Computed values

We ran B3PW91 on Cu2CdGeSe4 (space group Fmm2) and found that its calculated energy gap is 1.19 eV. In the lab, Cu2CdGeSe4 (α, stannite type, I-42m) shows a band gap of 1.29 eV.
When Hf<sub>4</sub>Co<sub>2</sub>NiPt (space group Pm, monoclinic) (at 20 GPa) is calculated with r²SCAN, the cell volume per atom is 14.9 Å3/atom.
We ran HSE on SrInAs (space group P-6m2, hexagonal) (remark: doubtful: the cell is unstable against strain in DFT) and found that its C<sub>11</sub> is 18.88 GPa, its C<sub>12</sub> is 104.6 GPa, its C<sub>13</sub> is 11.69 GPa, its C<sub>33</sub> is 50.56 GPa and its C<sub>44</sub> is 21.93 GPa.
We ran MACE-MPA-0 (machine-learned potential) on CaScCu<sub>2</sub>Ge<sub>2</sub> (space group P-3m1, trigonal) and found that its lowest zone-center optical phonon frequency (negative if imaginary) is 57.07 cm⁻¹.
We ran HSE on Co<sub>2</sub>Au<sub>10</sub>InSn<sub>3</sub> (space group Cm, monoclinic) (spins alternating (110) planes) and found that its DOS within ~0.4 eV of E<sub>F</sub> is 0.245 states/eV per atom, its maximum spin magnetic moment on a single atom is 2.005 Bohr magnetons and its total energy with respect to the ferromagnetically initialised solution is 5.04 meV per Co atom.
When MnCo<sub>7</sub> (space group P-6m2, hexagonal) is calculated with SCAN+rVV10, the DOS within ~0.2 eV of E<sub>F</sub> is 0.891 states/eV per atom, the spin polarization around the Fermi energy is -63.27 % and the maximum spin magnetic moment on a single atom is 3.153 Bohr magnetons.
When Ca<sub>6</sub>Al<sub>2</sub>O (space group Fm-3m, cubic) is calculated with HSE, the DOS within ~0.2 eV of E<sub>F</sub> is 0.885 states/eV per atom, the C<sub>11</sub> is 13.37 GPa, the C<sub>12</sub> is 49.23 GPa and the C<sub>44</sub> is 37.05 GPa.
We ran DFT-LDA on LaCoZn<sub>3</sub> (space group Pm-3m, cubic) (at 10 GPa) and found that its magnetization M is 0.00 μ_B/atom.